Simulation summary

With r²SCAN, we obtain for a C_P center (site 2 of 2) in InGa2PAs2 [P3m1, no. 156] (substitution level 1/8) a substitutional energy of 3.19 eV. Calculations on an In_Sn center (site 3 of 3) in NbSn3S7Se [P3m1, no. 156] (substitution level 1/9) with DFT-LDA yield a mean density of states in a window of roughly ±0.4 eV centred on E_F of 0.351 states/eV per atom.